Computed values

Compound & Symmetry & Case & Method & Remark & Formation energy [eV per atom] & experiment \\
\hline
HfS4Zr & P2/m, No. 10 & sheet, 1 layer thick & DFT-PBE & doubtful: it includes the strain energy of another functional's geometry & -1.6 & - \\
pseudobrookite-type Al2O5Ti & - & - & DFT-PBEsol & - & -3.1 & formation enthalpy = -2625.5 kJ/mol (298 K) \\
Cd4Se3S & P-43m & - & MACE-MPA-0 (machine-learned potential) & - & -0.6 & - \\
Al7Ga & Fm-3m & - & DFT-PBEsol & - & 0.0 & - \\
C2Hf5N6Zr3 & Pm, No. 6 & - & DFT-PBEsol & - & -1.8 & - \\
Hg3Mg3Se4S2 & Cm & - & DFT-PBEsol & - & -0.7 & - \\
Cd3HgMgSe5 & Cm & - & DFT-PBEsol & - & -0.6 & - \\
CdZnSn2O6 & R3 & - & MACE-MPA-0 (machine-learned potential) & - & -1.6 & - \\